We ran PBEsol on the neutral B_i defect in PtNi5GeSi5 in Pm (24 atoms/cell) and found that its average DOS within approximately ±0.4 eV of the Fermi level is 0.346 states/eV per atom.

When the (100) surface of Y3Co in Pnma (10.3 Å film) is calculated with PBEsol, the average DOS within approximately ±0.2 eV of the Fermi level is 1.150 states/eV per atom.

When the Ga2PSb (11-20) surface in P3m1 (4.1 Å thick film) is calculated with r²SCAN, the specific surface energy is 0.4 J m-2.

We ran BEEF-vdW on the neutral v_Te defect in a sheet of Ti2SiAsTe2 (24-atom cell, μ_i = μ_i(pure element)) (remark: doubtful: it includes the strain energy of another functional's geometry) and found that its defect formation enthalpy ΔH_f is 2.3 eV.